Calculated properties

Q: What does HSE06 (relaxed in HSE06) give for low-density amorphous InGaZnO4 (mass density 5.53 g/cm³) containing an O_i defect (site geometry at q = 0: peroxide, O(1)–Zn 1.96 Å, O(1)–In 2.13 Å, O(2)–In 2.18, 2.24, 2.33 Å, EF = EC, ½O2 reference) (remark: a learned potential made the glass; not checked against measurements, and a related check on crystals missed; one site in one model)?
A: The formation energy (charge 0) is 0.52 eV.